Calculated properties

CsO in Cmce, +1.5% uniaxial strain along [010] by DFT-PBEsol => computed smallest direct gap 1.894 eV